Simulation summary

Calculations on the (11-20) surface of Ti2Ta2Ru3Cu (space group R3m) (6.6 Å film) with MACE-MPA-0 (machine-learned potential) yield a surface energy of 1.96 J/m2.
With DFT (r2SCAN), we obtain for a neutral Si vacancy (site 2 of 3) in Zr2Pt3PdSi4 (space group P-4m2) (40-atom cell) a density of states within about 0.4 eV of the Fermi level of 0.417 states/eV per atom.
With DFT (LDA), we obtain for Ca2ZrPt3Ge4 (space group P-4m2) a density of states within about 0.4 eV of the Fermi level of 0.463 states/eV per atom.
Calculations on the point defect $\mathrm{K_{Sr}}$ in SrRh$_2$B$_2$N (space group I4/mmm, tetragonal) (1 in every 5 substituted) with hybrid DFT (HSE06) (remark: doubtful: it includes the strain energy of another functional's geometry) yield a substitution energy of 2.76 eV.
Calculations on the (110) face of Pd$_4$In$_3$Al (space group P4/mmm, tetragonal) (d$_{slab}$ = 8.9 Å) with DFT (r2SCAN) yield a density of states within about 0.2 eV of the Fermi level of 0.374 states/eV per atom.
Calculations on a neutral Cr-on-V antisite (8-fold site) in V4W3Cr (space group P4/mmm) (32-atom cell, from the pure elements) with DFT (LDA) (remark: doubtful: it includes the strain energy of another functional's geometry) yield a defect formation energy of 0.16 eV.
With hybrid DFT (HSE06), we obtain for the (001) surface of Ir2O2F3 (space group C2/c) (10.8 Å film) a calculated band gap of 0.00 eV.
Calculations on Al substituting for Fe (site 2 of 2) in MnFe6Ge (space group P-6m2) (1 in 18) with DFT-PBEsol (remark: doubtful) yield a lattice constant a of 4.988 Å, a lattice constant c of 4.021 Å, a mean distance from the doped site to its 12 nearest neighbours of 2.525 Å and a change in volume per atom of 1.764 %.
Calculations on NbVMo$_6$ (space group Amm2, orthorhombic) with hybrid DFT (HSE06) yield a density of states within about 0.4 eV of the Fermi level of 0.400 states/eV per atom.
With hybrid DFT (HSE06), we obtain for the (100) surface of Ag2B2SSe3 (space group C2) (4.5 Å film) a calculated smallest direct gap of 1.943 eV.
Calculations on a slab cut parallel to the (100) plane of cobalt diselenide (roughly 9 Å in thickness, outermost Se sites occupied by Te) with DFT (r2SCAN) yield a work function of 4.75 eV.
With DFT-PBEsol, we obtain for the (10-10) surface of Sc4CoPd2Zn (space group R-3m) (6.6 Å film) a work function of 3.43 eV.